Q: What does r2SCAN on r2SCAN+rVV10 geometries give for an M-phase (P21/c) HfO₂ (110) film with 7 layers of metal ions and vacuum on both sides (bare) (remark: not checked against measurements)?
A: The surface formation energy (mean of both faces) is 1.84 J m⁻², the ΔE_tot w.r.t. the bulk P21/c phase is 623.1 meV per cation and the abs. face-to-face vacuum-level offset is 0.06 eV.

Task: estimate the LDA on r2SCAN+rVV10 geometries result for a vacuum-separated Hf₀.₅Zr₀.₅O₂ (210) slab containing 3 cation planes and constructed from the antipolar orthorhombic structure (space group Pbca) (indexed on a 10.0 × 5.2 × 5.1 Å cell, Hf and Zr in alternate planes, bare) (remark: not checked against measurements; it may have no barrier to the lower form; only metastable).
Answer: surface formation energy (mean of both faces) 2.01 J m⁻², ΔE_tot w.r.t. the bulk P21/c phase 1565.6 meV per cation and abs. face-to-face vacuum-level offset 0.00 eV

Task: estimate the PBEsol on r2SCAN+rVV10 geometries result for a free-standing (210) film of 7 cation layers cut from antipolar orthorhombic (Pbca) ZrO2 (indexed on a 10.1 × 5.3 × 5.1 Å cell, bare) (remark: not checked against measurements).
Answer: surface formation energy (mean of both faces) 1.61 J m⁻², ΔE_tot w.r.t. the bulk P21/c phase 571.4 meV per cation, total energy of the corresponding bulk phase relative to the bulk m-phase (P21/c) 41.0 meV per cation and abs. face-to-face vacuum-level offset 0.13 eV

Q: What does r2SCAN on r2SCAN+rVV10 geometries give for a suspended 6-cation-layer-thick TiO₂ membrane cut parallel to the (112) plane of anatase (I41/amd) (with 1 NH3 taken up on each face per 29 Å² cell) (remark: not checked against measurements)?
A: The surface formation energy (mean of both faces, relative to the crystal and free NH3 at 0 K) is 0.29 J m⁻² and the adsorption energy per NH₃ relative to the bare film (negative if favorable) is -1.271 eV.